BaGe/AlGaN2(10-10) by r2SCAN meta-GGA → interface energy per unit area 1.29 J/m²